MnNi$_5$, film, in (10$\bar{1}$0) orientation,, approximately 7 Å in thickness, {11-20}-oriented in the parent hexagonal frame, palladium in place of the outermost nickel by HISS => magnetic moment per atom 1.2 Bohr magnetons per atom
IrPt, film, in (001) orientation,, ~8 Å thick, outermost Ir replaced by Co by HISS => computed VBM–CBM gap 0.0 eV
orthorhombic Mg$_2$HfZrNi$_4$ (Cmmm) by DFT (PBEsol) => atomic volume 15 A^3/atom
monoclinic Ba$_2$LaNbO$_6$ (C2/m) by DFT (r2SCAN) => computed largest E$_g$ near the Fermi energy 3.598 eV, computed highest occupied to lowest unoccupied eigenvalue gap 3.598 eV
rhombohedral HfTaVC$_2$ (R3m), Si atom occupying a C lattice site (next to 3 Ta and 3 V), 1 in every 14 substituted by DFT (r2SCAN) => density of electronic states g(E) within roughly 0.4 eV on either side of the Fermi level 0.464 states/eV per atom
ilmenite-type CuVO3 (R-3), Rh substituting for V, 1 in 8 by hybrid DFT (HSE06) (remark: doubtful: the cell isn't fully relaxed) => computed largest E$_g$ near the Fermi energy 1.455 eV, computed highest occupied to lowest unoccupied eigenvalue gap 0.000 eV
triclinic In$_2$AlAs$_3$ (P1), Ge atom occupying an In lattice site (site 1 of 4), 1 in every 12 substituted by hybrid DFT (HSE06) => computed largest E$_g$ near the Fermi energy 0.751 eV, computed highest occupied to lowest unoccupied eigenvalue gap 0.000 eV
tetragonal LaAg$_2$Al$_2$ (P4/nmm) by PET-MAD-S 1.6 (machine-learned potential) => bulk elastic modulus 76 GPa
LaTaSi$_3$, film, in (11$\bar{2}$0) orientation,, film thickness ~9 Å, plane indexed on the ordered lattice, Ge replacing the outermost Si atoms by hybrid DFT (HSE06) => computed VBM–CBM gap 0.0 eV
BaCaRh6Ge4 (P6/mmm) by DFT (PBEsol) (remark: doubtful: the cell and its end members may not have kept one structure) => mixing energy relative to BaRh$_3$Ge$_2$ and CaRh$_3$Ge$_2$ in the P6/mmm structure 11.82 meV/atom
triclinic V$_9$Se$_8$ (P1) by MACE-MPA-0 (machine-learned potential) => atomic volume 17 A^3/atom
LiRaAgAs2 (F222) by DFT (r2SCAN) => unit cell dimension a 6.623 Å, unit-cell edge length b 6.625 Å, c-axis lattice parameter 10.81 Å, mass density 6.870 g/cm3, average nearest-neighbor distance 2.838 Å, average distance from Li to its 4 nearest neighbors 2.734 Å
monoclinic In$_3$Ga$_2$P$_4$Sb (Cm) by hybrid DFT (HSE06) => minimum atomic pair distance r$_{min}$ 2.367 Å
HgIn2PbCl4 (C2/m), (010) surface, 10.8 Å film by hybrid DFT (HSE06) => computed direct band gap 2.454 eV
NbNi6In (P4/mmm) by DFT (r2SCAN) => atomic volume 12 A^3/atom
tetragonal Cs$_2$PdCuCl$_6$ (I4/mmm) by hybrid DFT (HSE06) => density of electronic states g(E) within roughly 0.4 eV on either side of the Fermi level 0.204 states/eV per atom
rhombohedral Ge$_2$O$_3$ (R$\bar{3}$) by hybrid DFT (HSE06) => effective mass of electrons 1.13 m₀
orthorhombic Ti$_3$VO$_8$ (C222) by DFT (PBEsol) => density of electronic states g(E) within roughly 0.4 eV on either side of the Fermi level 0.321 states/eV per atom, spin polarisation near the Fermi level 80.21 %, largest local magnetic moment (spin contribution) 0.839 Bohr magnetons, mixing energy relative to TiO$_2$ and VO$_2$ in the I41/amd structure 22.07 meV/atom
tetragonal BaMgBiH (P4/nmm), (100) facet, thickness t = 9.4 Å by DFT-LDA => E$_{vac}$ − E$_{VBM}$ 3.5 eV
Cd2Zn5S6Se (R3m), neutral S vacancy (site 1 of 6), 42-atom cell, from the pure elements by DFT (PBEsol) => formation enthalpy 3.8 eV
orthorhombic VRh$_5$ (Cmmm), (010) facet, thickness t = 5.6 Å by DFT (PBEsol) => density of electronic states g(E) within roughly 0.2 eV on either side of the Fermi level 0.964 states/eV per atom
MgRh2Ni (I-4m2) by vdW-DF (remark: doubtful: it includes the strain energy of another functional's geometry) => enthalpy of formation -0.2 eV per atom
triclinic Co$_3$RhSb$_8$ (P1) by PET-OMat-S (machine-learned potential) => bulk elastic modulus 100 GPa
gamma-GaSe, Ta atom occupying a Ga lattice site (site 2 of 2), 1 in every 14 substituted by rVV10 => energy of substitution 2.5 eV
hexagonal TaCrGe (P$\bar{6}$2m) by hybrid DFT (HSE06) => computed VBM–CBM gap 0.0 eV
RbAlPH (P63mc), (11-20) surface, 7.9 Å film by DFT (r2SCAN) => E$_{vac}$ − E$_{VBM}$ 3.7 eV
tetragonal Zr$_2$Co$_2$Cu (P4/mbm), (101) facet, thickness t = 12.2 Å by hybrid DFT (HSE06) => electron work function 3.5 eV
PdAgSn$_2$, film, in (11$\bar{2}$0) orientation,, ~10 Å thick, outermost Sn replaced by Ga by BEEF-vdW => density of electronic states g(E) within roughly 0.2 eV on either side of the Fermi level 0.480 states/eV per atom
tetragonal Mg$_2$LaSnGe (I4mm) by DFT (r2SCAN) (remark: without LO-TO splitting) => highest Γ-point phonon frequency 274 cm^-1
monoclinic Ag$_2$CdSnS$_4$ (Pm), neutral Ag vacancy (site 1 of 2), supercell size: 32 atoms, reference: pure elements by hybrid DFT (HSE06) (remark: doubtful: it includes the strain energy of another functional's geometry) => formation enthalpy 1.5 eV
monoclinic LaAuO$_3$ (P2$_1$/m) by BEEF-vdW (remark: doubtful: it includes the strain energy of another functional's geometry) => enthalpy of formation -1.9 eV per atom
tetragonal Sr$_2$Pd (I4/mcm), (100) facet, thickness t = 7.4 Å by hybrid DFT (HSE06) (remark: doubtful: it includes the strain energy of another functional's geometry) => surface energy σ 0.3 J/m2